Computed values

TaNb<sub>2</sub>Ag<sub>6</sub>In<sub>3</sub> (space group Cmmm, #65)
functional: HSE
D(E) averaged from about 0.4 eV below to about 0.4 eV above E<sub>F</sub>: 0.433 states/eV per atom